Calculated properties

Q: What does r2SCAN+rVV10 give for the reaction N-H* + HfCl4 → N-HfCl3* + HCl (first ligand exchange) on aminated monoclinic HfO2(001), with 3.8 bridging NH2 and 3.8 bridging OH per nm² (1.06 nm² surface cell) (remark: this method missed its lab check on barriers; other bonds change too; the path ends above the lowest product, and the step's own rise may be far lower)?
A: The overall kinetic barrier for reaction and desorption (largest cumulative climb between any state and a later one) is 2.16 eV.

Q: What does B3LYP-D4/C-PCM give for TS2 (MoO₂(OH)-OMoO₂OH + H₃PO₄, Mo–O cleavage, MoO₃ cluster model, aq.) (no further explicit waters, etchant at 1 mol/L, a path on which the metal first binds the new group; at this point: H transfer)?
A: The internuclear distance of the scissile Mo–O bond to the leaving group is 2.166 Å and the abs(ν_imag) is 609 cm⁻¹.

Q: What does ωB97M-V/C-PCM//B3LYP-D4 give for the oxidation by aqueous HOCl of the Si–Si bond in silicon modeled as a Si(SiH₃)(OH)₂–SiH₃ cluster (3 additional explicit water molecules, 1 M etchant, single-step oxidation) (remark: this method missed its lab check; the change with temperature is unreliable; only the oxidant's O transfer was searched, and its Cl transfer may be much faster)?
A: The lg(k/s⁻¹) per bond from Eyring theory at 80 °C and c(etchant) = 1 mol/L is -1.2.

Q: What does HSE06 on r2SCAN geometries give for an O atom (bonded to 1 In and 2 Ga; 2.89 Å from the defect) at an O vacancy (charge +2; the missing O was bonded to 1 In and 2 Ga; nearest metals Ga at 2.0 Å, In at 2.1 Å, In at 2.8 Å, Ga at 3.0 Å and Ga at 3.1 Å) in a-InGaZnO₄ (cooling rate 270 K/ps) (remark: such values missed their lab check; a learned potential made the glass)?
A: The NQCC C_Q for ¹⁷O is 5.01 MHz.

Q: What does rev-vdW-DF2 give for the band of the antisymmetric C-H stretch of CH3 bonded to Al (6 modes per cell) at the reacting site after the step O-SiMe3* + [AlMe2(OiPr)]2 → O-Al2Me3(OiPr)2* + SiMe4 (earlier: SiMe3(NMe2) binds at O-H and loses NMe2 as HNMe2) on (101) surface of α-cristobalite SiO₂ with 4.9 Q³ silanols/nm² (cell area 1.6 nm²) (remark: not checked against measurements; the product may have lower forms)?
A: The IR intensity per cell from the dynamic dipole normal to the surface is 10 km/mol.

Q: What does LAK on r2SCAN geometries give for an O atom (bonded to 3 Ga; 3.93 Å from the defect) at interstitial H (charge -1; as a hydroxyl; nearest metals Ga at 2.1 Å, Ga at 2.3 Å, In at 2.4 Å, Zn at 2.7 Å and Zn at 3.2 Å) in amorphous phase of In-Ga-Zn-O with 2:3:1 cation stoichiometry (remark: such values missed their lab check; a learned potential made the glass; the structure isn't a minimum in HSE06; metals trap two of the electrons, and in HSE06 such forms are almost never as stable as charge +1)?
A: The NQCC C_Q for ¹⁷O is 4.84 MHz.

Task: estimate the HSE06 at r2SCAN's lattice result for a pair made of a silicon-for-hafnium substitution and a nitrogen-for-oxygen substitution in HfZrO₄ in Pc (polar orthorhombic phase, Hf and Zr in alternate (001) planes, charge -1, at a 4-fold site of O, C1 symmetry, local vibrational mode: the 2nd highest of 3) (remark: its lab check passed, but had no case like this).
Answer: harmonic vibrational frequency 906 cm⁻¹

Task: estimate the HSE06 on r2SCAN geometries result for an O atom (bonded to 1 Ga and 3 Zn; 2.76 Å from the defect) at an O vacancy (charge 0; the missing O was bonded to 1 In, 1 Ga and 1 Zn; nearest metals Ga at 1.4 Å, Zn at 1.6 Å, In at 2.1 Å, Zn at 3.3 Å and Zn at 3.4 Å) in amorphous phase of In-Ga-Zn-O with 5:1:3 cation stoichiometry (remark: such values missed their lab check; a learned potential made the glass).
Answer: NQCC C_Q for ¹⁷O -3.51 MHz

Q: What does r2SCAN+rVV10 + harmonic transition-state theory on rescaled rev-vdW-DF2 geometries and vibrations give for inward migration of fluorine at the Co/Si-terminated (110) surface of CoSi₂ (4.9 at./nm² of adsorbed F (4 per simulation cell), weakest-bound atom migrating from the shallower (≤ 2.15 Å) to the deeper (2.15–4.3 Å) subsurface region, most stable site in each, others as surface spectators) (remark: not checked against measurements; metastable, as a structure with a displaced host atom lies over 1 eV lower)?
A: The log₁₀ k (T = 200 °C, k in s⁻¹) is 8.3, the log₁₀ k (T = 300 °C, k in s⁻¹) is 9.2 and the log₁₀ k (T = 400 °C, k in s⁻¹) is 9.8.

Task: estimate the r2SCAN+rVV10 result for Cd-doped wurtzite ZnS with Cd on 8.33% of cation sites (0 GPa, Zn₄₄Cd₄S₄₈ quasirandom supercell, single configuration, one polar domain) (remark: not checked against measurements).
Answer: piezoelectric tensor component e33 0.24 C m⁻², piezoelectric tensor component e31 -0.18 C m⁻², piezoelectric tensor component e15 -0.14 C m⁻² and substrate-clamped piezoelectric coefficient (e31,f) -0.26 C m⁻²

Task: estimate the r2SCAN+rVV10 result for polar orthorhombic (Pca21) HfO2 with Y on 6.25% of the cation sites and compensating vacancies on 1.56% of the O sites ((111) film at -2% biaxial strain, one quasi-random Hf30Y2O63 cell, uniform polarization reversal through the tetragonal structure).
Answer: transition-state cell volume normalised by the number of cation sites 33.15 Å^3 and computed bandgap (at the transition state) 4.3 eV

Q: What does rev-vdW-DF2 give for the reaction Zr(CH3)Cp2* → Zr(CH3)(Cp)* + (Cp)* on Al-terminated D023-ZrAl3(110) (remark: this method puts whole depositions too far uphill)?
A: The energy change of the surface reaction, each species adsorbed on its own is -0.37 eV.